DFT results

Within LAK on r2SCAN geometries, an O atom (bonded to 1 Ga and 2 Zn at 1.84 to 1.92 Å) in amorphous In-Ga-Zn oxide (In:Ga:Zn = 1:2:1) (defect-free, quenched sample 8) (remark: such values missed their lab check; a learned potential made the glass) is found to have a NQCC C_Q for ¹⁷O of 4.38 MHz.
An O atom (bonded to 2 In and 2 Zn; to 2 In and 1 Zn without the defect; 3.65 Å from the defect) at interstitial H (charge +1; as a hydroxyl; nearest metals Zn at 2.3 Å, Zn at 2.5 Å, In at 2.8 Å, In at 2.8 Å and In at 3.0 Å) in amorphous In-Zn oxide (In:Zn = 1:3) was studied in LAK on r2SCAN geometries (remark: such values missed their lab check; a learned potential made the glass; includes a lasting rearrangement of the glass), where its NQCC C_Q for ¹⁷O equals 3.28 MHz.
Within LAK on r2SCAN geometries, an O atom (bonded to 2 In and 2 Zn; 4.00 Å from the defect) at interstitial H (charge +1; as a hydroxyl; nearest metals In at 2.5 Å, In at 2.7 Å, In at 2.8 Å, Zn at 2.9 Å and Zn at 3.1 Å) in a-InGaZnO (In:Ga:Zn = 2:1:3) (remark: such values missed their lab check; a learned potential made the glass) is found to have a NQCC C_Q for ¹⁷O of 3.28 MHz.
An O atom (bonded to 1 Ga and 3 Zn; 3.73 Å from the defect) at interstitial H (charge -1; as a hydroxyl; nearest metals Zn at 2.2 Å, Zn at 2.5 Å, Ga at 2.7 Å, Ga at 2.8 Å and Ga at 3.0 Å) in amorphous Ga-Zn mixed oxide with a molar Ga-to-Zn ratio of 1:1 was studied in r²SCAN (remark: such values missed their lab check; a learned potential made the glass; metals trap two of the electrons; the sign means little, as η is near 1), where its NQCC C_Q for ¹⁷O equals 2.13 MHz and its asymmetry η<sub>Q</sub> of the quadrupole coupling tensor equals 0.92.
Within r²SCAN, an O atom (bonded to 3 Zn; to 4 Zn without the defect; 3.97 Å from the defect) at interstitial H (charge +1; as a hydroxyl; nearest metals Zn at 2.4 Å, Zn at 2.4 Å, Zn at 2.5 Å, Ga at 2.6 Å and Zn at 2.6 Å) in a-InGaZnO (In:Ga:Zn = 1:3:6) (remark: such values missed their lab check; a learned potential made the glass) is found to have a NQCC C_Q for ¹⁷O of 2.88 MHz and an asymmetry η<sub>Q</sub> of the quadrupole coupling tensor of 0.56.
An O atom (bonded to 3 Ga; 2.31 Å from the defect) at an O vacancy holding two H (charge 0; as two H on metals; the missing O was bonded to 2 Ga; nearest metals Ga at 1.7 Å, Ga at 1.9 Å, Ga at 2.6 Å, In at 3.4 Å and In at 3.5 Å) in amorphous In-Ga mixed oxide with a molar In-to-Ga ratio of 1:2 was studied in r²SCAN (remark: such values missed their lab check; a learned potential made the glass; includes a lasting rearrangement of the glass), where its NQCC C_Q for ¹⁷O equals 4.67 MHz and its asymmetry η<sub>Q</sub> of the quadrupole coupling tensor equals 0.42.
An O atom (bonded to 2 In and 1 Zn; to 3 In without the defect; 2.48 Å from the defect) at an O vacancy (charge +2; the missing O was bonded to 2 In and 2 Zn; nearest metals Zn at 2.0 Å, In at 2.2 Å, Zn at 2.3 Å, In at 2.4 Å and In at 3.6 Å) in amorphous In-Zn oxide (In:Zn = 2:1) was studied in HSE06 on r2SCAN geometries (remark: such values missed their lab check; a learned potential made the glass; includes a lasting rearrangement of the glass), where its NQCC C_Q for ¹⁷O equals -4.36 MHz.
An O atom (bonded to 1 In and 2 Zn; 2.55 Å from the defect) at interstitial H (charge -1; as a hydroxyl; nearest metals Ga at 2.5 Å, In at 2.6 Å, Zn at 2.6 Å, Zn at 3.0 Å and In at 3.1 Å) in a-InGaZnO (In:Ga:Zn = 3:2:1) was studied in r²SCAN (remark: such values missed their lab check; a learned potential made the glass; it may ionize in a larger cell; metals trap two of the electrons, and in HSE06 such forms are almost never as stable as charge +1; includes a lasting rearrangement of the glass), where its NQCC C_Q for ¹⁷O equals 6.25 MHz and its asymmetry η<sub>Q</sub> of the quadrupole coupling tensor equals 0.29.
Within HSE06 on r2SCAN geometries, an O atom (bonded to 1 In and 2 Ga; 3.27 Å from the defect) at an O vacancy (charge +2; the missing O was bonded to 3 Ga; nearest metals Ga at 2.4 Å, Ga at 2.7 Å, Ga at 2.9 Å, Ga at 3.3 Å and Ga at 3.5 Å) in a-InGaZnO (In:Ga:Zn = 1:4:1) (remark: such values missed their lab check; a learned potential made the glass) is found to have a NQCC C_Q for ¹⁷O of 5.55 MHz.
Within r2SCAN with semicore states, an O atom (bonded to 1 Ga and 2 Zn at 1.82 to 2.02 Å) in amorphous Ga-Zn mixed oxide with a molar Ga-to-Zn ratio of 1:2 (quenched sample no. 3, free of defects) (remark: such values missed their lab check; a learned potential made the glass) is found to have a NQCC C_Q for ¹⁷O of -5.07 MHz.
Within r2SCAN with semicore states, an O atom (bonded to 2 Ga and 2 Zn at 1.96 to 2.07 Å) in a-InGaZnO (In:Ga:Zn = 1:1:2) (quenched sample no. 7, free of defects) (remark: such values missed their lab check; a learned potential made the glass) is found to have a NQCC C_Q for ¹⁷O of 3.40 MHz.
An O atom (bonded to 1 In and 2 Ga; 3.99 Å from the defect) at an O vacancy holding two H (charge +2; as one H on metal and a hydroxyl; the missing O was bonded to 1 In and 2 Ga; nearest metals Ga at 1.8 Å, Ga at 1.9 Å, In at 2.5 Å, Ga at 3.2 Å and Ga at 3.6 Å) in amorphous In-Ga mixed oxide with a molar In-to-Ga ratio of 1:5 was studied in HSE06 on r2SCAN geometries (remark: such values missed their lab check; a learned potential made the glass), where its NQCC C_Q for ¹⁷O equals 5.45 MHz.
An O atom (bonded to 2 Ga and 1 Zn; 3.01 Å from the defect) at an O vacancy (charge +2; the missing O was bonded to 2 Ga and 1 Zn; nearest metals Ga at 1.9 Å, Zn at 2.6 Å, Ga at 2.6 Å, Ga at 3.3 Å and Zn at 3.4 Å) in a-InGaZnO (In:Ga:Zn = 1:3:2) was studied in LAK on r2SCAN geometries (remark: such values missed their lab check; a learned potential made the glass), where its NQCC C_Q for ¹⁷O equals 3.84 MHz.
Within HSE06 on r2SCAN geometries, an O atom (bonded to 2 In and 2 Ga; 3.75 Å from the defect) at an O vacancy holding two H (charge +2; as one H on metal and a hydroxyl; the missing O was bonded to 1 In and 2 Ga; nearest metals Ga at 1.8 Å, Ga at 2.0 Å, In at 2.6 Å, In at 3.3 Å and In at 3.3 Å) in amorphous In-Ga mixed oxide with a molar In-to-Ga ratio of 2:1 (remark: such values missed their lab check; a learned potential made the glass; includes a lasting rearrangement of the glass) is found to have a NQCC C_Q for ¹⁷O of -3.07 MHz.
An O atom (bonded to 1 Ga and 2 Zn at 1.81 to 2.02 Å) in amorphous Ga-Zn mixed oxide with a molar Ga-to-Zn ratio of 2:1 (quenched sample no. 4, free of defects) was studied in r2SCAN with semicore states (remark: such values missed their lab check; a learned potential made the glass), where its NQCC C_Q for ¹⁷O equals 5.28 MHz.
An O atom (bonded to 2 In, 1 Ga and 1 Zn at 1.92 to 2.36 Å) in a-InGaZnO (In:Ga:Zn = 2:3:1) (quenched sample no. 6, free of defects) was studied in r2SCAN with semicore states (remark: such values missed their lab check; a learned potential made the glass; the sign means little, as η is near 1), where its NQCC C_Q for ¹⁷O equals 1.32 MHz.
An O atom (bonded to 2 In and 1 Ga; 2.66 Å from the defect) at interstitial H (charge +1; as a hydroxyl; nearest metals Ga at 2.2 Å, In at 2.6 Å, In at 2.6 Å, In at 2.7 Å and In at 2.7 Å) in amorphous In-Ga oxide (In:Ga = 3:1) was studied in r²SCAN (remark: such values missed their lab check; a learned potential made the glass), where its NQCC C_Q for ¹⁷O equals 4.47 MHz and its asymmetry η<sub>Q</sub> of the quadrupole coupling tensor equals 0.29.
An O atom (bonded to 2 In and 1 Zn at 2.01 to 2.10 Å) in a-InGaZnO (In:Ga:Zn = 2:1:2) (quenched sample no. 6, free of defects) was studied in r2SCAN with semicore states (remark: such values missed their lab check; a learned potential made the glass; the sign means little, as η is near 1), where its NQCC C_Q for ¹⁷O equals -4.36 MHz.
An O atom (bonded to 2 Ga and 1 Zn; 3.71 Å from the defect) at interstitial H (charge +1; as a hydroxyl; nearest metals Ga at 2.3 Å, Zn at 2.3 Å, Ga at 2.7 Å, Ga at 3.0 Å and Ga at 3.6 Å) in amorphous Ga-Zn mixed oxide with a molar Ga-to-Zn ratio of 5:1 was studied in r²SCAN (remark: such values missed their lab check; a learned potential made the glass), where its NQCC C_Q for ¹⁷O equals 4.49 MHz and its asymmetry η<sub>Q</sub> of the quadrupole coupling tensor equals 0.57.
An O atom (bonded to 4 Zn; 3.85 Å from the defect) at interstitial H (charge +1; as a hydroxyl; nearest metals Zn at 2.4 Å, Zn at 2.4 Å, Zn at 2.5 Å, Zn at 2.6 Å and Zn at 2.8 Å) in amorphous Ga-Zn mixed oxide with a molar Ga-to-Zn ratio of 1:5 was studied in r²SCAN (remark: such values missed their lab check; a learned potential made the glass; includes a lasting rearrangement of the glass), where its NQCC C_Q for ¹⁷O equals -1.67 MHz and its asymmetry η<sub>Q</sub> of the quadrupole coupling tensor equals 0.81.
An O atom (bonded to 4 In at 2.06 to 2.25 Å) in a-InGaZnO (In:Ga:Zn = 10:1:1) (quenched sample no. 5, free of defects) was studied in r2SCAN with semicore states (remark: such values missed their lab check; a learned potential made the glass; the sign means little, as η is near 1), where its NQCC C_Q for ¹⁷O equals 1.48 MHz.
Within LAK on r2SCAN geometries, an O atom (bonded to 3 In and 1 Zn; 3.96 Å from the defect) at an O vacancy (charge +2; the missing O was bonded to 2 In, 1 Ga and 1 Zn; nearest metals In at 2.1 Å, Zn at 2.3 Å, Ga at 2.5 Å, In at 2.7 Å and In at 3.4 Å) in amorphous In-Ga-Zn oxide (In:Ga:Zn = 4:2:3) (remark: such values missed their lab check; a learned potential made the glass) is found to have a NQCC C_Q for ¹⁷O of -2.94 MHz.
An O atom (bonded to 4 In; 3.57 Å from the defect) at interstitial H (charge +1; as a hydroxyl; nearest metals In at 2.6 Å, In at 2.8 Å, In at 2.9 Å, In at 2.9 Å and In at 3.1 Å) in amorphous In-Zn mixed oxide with a molar In-to-Zn ratio of 5:1 was studied in r²SCAN (remark: such values missed their lab check; a learned potential made the glass; the sign means little, as η is near 1), where its NQCC C_Q for ¹⁷O equals -2.15 MHz and its asymmetry η<sub>Q</sub> of the quadrupole coupling tensor equals 0.97.
An O atom (bonded to 2 In, 1 Ga and 1 Zn at 1.82 to 2.40 Å) in a-InGaZnO (In:Ga:Zn = 2:1:1) (quenched sample no. 8, free of defects) was studied in LAK on r2SCAN geometries (remark: such values missed their lab check; a learned potential made the glass), where its NQCC C_Q for ¹⁷O equals -2.95 MHz.